Simulation summary

Compound, Symmetry, Case, Method, Remark, Result
GaAlSb2, R3m, "(11-20) surface, 10.9 Å film", DFT-PBEsol, -, avg. NN distance rNN 2.644 Å; extent of the slab's atomic coordinates along the surface normal 9.265 Å; minimum nearest-neighbour distance 2.621 Å
SnO2 (tin(IV) oxide), P3221, "(0001) surface plane, film 8.3 angstroms in thickness", MS2, doubtful: it includes the strain energy of another functional's geometry, surface energy σ 0.49 J m⁻²
TaNb2Ge6, C222, -, PET-MAD-S 1.6 (machine-learned potential), -, cell volume per atom 16.1 Å3/atom
Li (elemental lithium), -, "slab model of the (110) surface, t ≈ 11 Å, outermost Li atoms replaced with Cd", DFT-PBEsol, -, avg. NN distance rNN 2.847 Å; separation of the outermost nuclei along the surface normal 8.546 Å; nearest-neighbor distance between a substituted site and the rest of the film 2.784 Å
NbWS3Se, -, two-dimensional crystal, GFN1-xTB (tight binding), -, mean density of states in a window of roughly ±0.4 eV centred on EF 0.573 states/eV per atom
ordered Sc0.75Ga0.25N, I4/mmm, "(100) surface plane, film 9.0 angstroms in thickness", DFT-HSE06, -, ionization potential (IP) 4.39 eV
WSeTe, P63mc, -, DFT-HSE06, -, theoretical bandgap energy 1.12 eV
ordered Hf0.25Ti0.75N, Cmmm, -, PW91, -, mean density of states in a window of roughly ±0.4 eV centred on EF 0.416 states/eV per atom
3R-tungsten(IV) sulfide, R3m, "two-dimensional crystal, layer count 2", r2SCAN+rVV10, -, cleaving energy 0.37 J m⁻²
Pt3IrSi4, Cm, -, PET-OMat-S (machine-learned potential), -, cell volume per atom 15.1 Å3/atom
HfTa2C3, I4/mmm, -, DFT (LDA), -, mean density of states in a window of roughly ±0.4 eV centred on EF 0.297 states/eV per atom
ZrSe3, P21/m, "sheet, 2 layers", r2SCAN+rVV10, -, ionization potential (IP) 5.43 eV
ordered Sn0.25Si0.25Ge0.5, R3m, -, PET-OMat-S (machine-learned potential), -, cell volume per atom 25.8 Å3/atom
BaHCl (barium hydride chloride), -, "slab model of the (100) surface, t ≈ 9 Å, outermost Ba atoms replaced with Sr", LAK, -, theoretical bandgap energy 4.55 eV
ordered W0.5Mo0.5S0.5Se1.5, P3m1, "neutral selenium vacancy (site 2 of 3), 24-atom simulation cell, with respect to the elemental phases", PET-OMat-S+D3(BJ) (machine-learned potential), -, formation energy E_f 3.29 eV
BiSbSeTe2, R3m, -, SevenNet-l3i5+D3(BJ) (machine-learned potential), -, Voigt–Reuss–Hill shear modulus 16.06 GPa; VRH-averaged elastic modulus E 41.81 GPa; C11 64.89 GPa; C12 25.62 GPa; C13 26.88 GPa; C33 38.50 GPa